Calculated properties

formula  space group  method  theoretical bandgap [eV]
K2Ba3Nb2Re2O13  I4/mmm  DFT-HSE06  0.0
K3LaBi2Se6  C2/m  DFT-HSE06  2.7
HfCo2Be  Fm-3m  DFT-r2SCAN  0.0
Sr2InGaO5  Pnma  DFT-r2SCAN  2.2